Calculated properties

Task: estimate the PBEsol result for the band of the C-C stretch of CH bonded to two C (mixed with the skeletal bend at CH bonded to two C; bend of CH bonded to two C; the 4th highest in wavenumber of 4 such; one mode per cell) at the reacting site after the step O-H* + SiPh(OMe)3 → O-SiPh(OMe)2* + MeOH on α-cristobalite SiO2(101) with 4.9 single silanols per nm² (1.6 nm² cell) (remark: not checked against measurements; another conformer than in r2SCAN+rVV10; the product may have lower forms; rough, from few k-points).
Answer: in-plane IR intensity per cell (x + y) 0.4 km/mol